[r2SCAN] Ni2Pt (P21/m): V/N = 12.5 Å³ per atom
[r2SCAN+rVV10] Ti2CBi (P63/mmc): V/N = 15.8 Å³ per atom
[r2SCAN] Sc2Zr7N10 (C2/m): V/N = 12.4 Å³ per atom
[r2SCAN] Ru2TaO6 (Cmmm): V/N = 11.0 Å³ per atom
[r2SCAN] Na8HfGe4Se12 (P2): V/N = 25.6 Å³ per atom
[r2SCAN+rVV10] K9Sc6Sb7Se24 (C2/m): V/N = 27.1 Å³ per atom
[r2SCAN+rVV10] ZnSnSbAs (Cc): V/N = 27.9 Å³ per atom
[r2SCAN] TaNbC2 (R-3m): V/N = 11.2 Å³ per atom
[LDA] Ni4Ga3Ge4 (R3m): V/N = 13.9 Å³ per atom
[r2SCAN] YMnBi2 (P-3m1): V/N = 28.2 Å³ per atom
[r2SCAN] Zr2Si3 (Pmma): V/N = 17.1 Å³ per atom
[r2SCAN] TaGeAs (Pnma): V/N = 17.0 Å³ per atom
[r2SCAN+rVV10] ordered InTe0.5Se0.5 (P-6m2): V/N = 32.5 Å³ per atom
[r2SCAN] LiPa3O8 (P-6): V/N = 14.8 Å³ per atom
[HSE06+D3] ordered Na0.5Li0.5InTe2 (I-4): V/N = 33.5 Å³ per atom
[r2SCANh] CsCa8Ga9Ta2Si6TeO42 (P1): V/N = 12.6 Å³ per atom
[r2SCAN] CsBaI3 (Pnma): V/N = 55.4 Å³ per atom
[r2SCAN] Li2MgZnAs2 (I-42d): V/N = 18.4 Å³ per atom
[r2SCAN] CaCoGe (P4/nmm): V/N = 19.1 Å³ per atom
[r2SCAN] Zr4Si5Se (Cmcm): V/N = 17.7 Å³ per atom
[HSE06+D3] Cd5H2F12 (C2/m): V/N = 12.7 Å³ per atom
[r2SCAN] Ce6PtZrO15 (Fmmm): V/N = 13.1 Å³ per atom
[r2SCAN+rVV10] Hf3Zn3N (Fd-3m): V/N = 15.0 Å³ per atom
[r2SCAN+rVV10] HfZn4P4 (P-3m1): V/N = 18.4 Å³ per atom